Computed values

r²SCAN+rVV10 run on (1̄11)-oriented monoclinic HfO₂ with a hydroxylated surface holding 2.3 terminal OH, 2.3 bridged OH and 2.3 H₂O per square nanometre, surface Hf atom (bonded to 6 O, and to O of the adsorbate; 1.9 Å below the adsorbate-free surface's top heavy atom) beside intact adsorbed acetic acid, adsorbate coverage of 0.76 per nm² (remark: at best metastable, as a reacted form is lower) finished: distance from Hf to its nearest bonded O neighbour = 2.05 Å, longest Hf-O bond distance = 2.29 Å, Hf–O bond length to the adsorbate = 2.26 Å